Relaxed structures from a DFT study of the gas-phase protolysis SiH(N(CH3)2)3 + HI → SiI(N(CH3)2)3 + H2

They can include metastable forms and fragments. Learned potentials proposed many of the starting structures.

A free molecule (6 C, 18 H, 1 I, 3 N and 1 Si atoms, singlet), relaxed in ωB97X-D3(BJ):
29
pbc="F F F"
C 1.601 2.279 0.174
H 2.37 1.576 0.526
H 1.996 2.775 -0.733
H 1.46 3.049 0.955
N 0.355 1.583 -0.091
C -0.715 2.447 -0.55
H -0.927 3.232 0.199
H -0.459 2.954 -1.501
H -1.634 1.866 -0.702
Si 0.349 -0.106 -0.299
I 2.177 -0.646 -1.903
N 0.702 -0.911 1.155
C 1.081 -2.311 1.146
H 2.16 -2.445 1.35
H 0.514 -2.876 1.909
H 0.871 -2.762 0.165
C 0.917 -0.246 2.425
H 0.347 -0.748 3.228
H 0.578 0.797 2.369
H 1.985 -0.254 2.718
N -1.094 -0.67 -0.997
C -1.412 -0.415 -2.389
H -2.429 0.006 -2.491
H -1.361 -1.34 -2.994
H -0.701 0.302 -2.824
C -1.997 -1.597 -0.344
H -3.034 -1.215 -0.361
H -1.703 -1.738 0.705
H -1.996 -2.586 -0.843
